Simulation summary

We ran GGA-PBE on Li4Bi2NbSbO12 (space group Imm2) and found that its mixing energy relative to Li2BiNbO6 and Li2BiSbO6 in the Amm2 structure is 1.914 meV per atom.